Calculated properties

Within DFT (LDA), Ti$_3$Co$_5$Al$_4$ [Pmm2] (remark: doubtful: it includes the strain energy of another functional's geometry) is found to have an E$_{form}$ of -0.5 eV per atom.
In5PSb4 [Cmmm] was studied in DFT-HSE06 (remark: doubtful: it includes the strain energy of another functional's geometry), where its E$_{form}$ equals 0.1 eV per atom.
AuAg [P4/nmm] was studied in PET-MAD-S 1.6 (machine-learned potential), where its E$_{form}$ equals 0.0 eV per atom. Measurements on Ag0.5Au0.5 (alloy, Fm-3m) find a formation enthalpy of -0.95 kcal/mol (solid solution).
Mg$_2$ZnCdO$_4$ [C2/m] was studied in DFT-HSE06 (remark: doubtful: it includes the strain energy of another functional's geometry), where its E$_{form}$ equals -2.0 eV per atom.
Within PET-OMat-S (machine-learned potential), Pt2NiSi [Fmmm] is found to have an E$_{form}$ of -0.5 eV per atom.
Within OFR2, Sb$_3$Se$_3$O [P6$_3$/m] (remark: doubtful: it includes the strain energy of another functional's geometry) is found to have an E$_{form}$ of -0.4 eV per atom.
Within r2SCAN+rVV10, C10H8Br2I2N2Pd [P-1] (remark: doubtful: it includes the strain energy of another functional's geometry) is found to have an E$_{form}$ of -0.1 eV per atom.
IrHgS$_4$ [P2/m] was studied in rev-vdW-DF2 (remark: doubtful: it includes the strain energy of another functional's geometry), where its E$_{form}$ equals -0.3 eV per atom.